## a-InGaZnO (In:Ga:Zn = 2:1:3), O atom (bonded to 1 In, 1 Ga and 2 Zn at 1.85 to 2.26 Å), defect-free, melt-quenched sample 6
LAK on r²SCAN geometries results
remark: such values missed their lab check; a learned potential made the glass; the sign means little, as η is near 1
¹⁷O quadrupolar coupling constant C_Q: 2.02 MHz

## amorphous indium-gallium oxide (1:2 In:Ga), O atom (bonded to 2 In and 1 Ga; 3.11 Å from the defect) at interstitial H (charge -1; as H on metal; nearest metals Ga at 1.6 Å, Ga at 1.8 Å, Ga at 2.9 Å, Ga at 3.1 Å and In at 3.2 Å)
r2SCAN results
remark: such values missed their lab check; a learned potential made the glass; usually not the lowest form at this charge; includes a lasting rearrangement of the glass
¹⁷O quadrupolar coupling constant C_Q: 4.93 MHz
asymmetry parameter η of the electric field gradient tensor: 0.50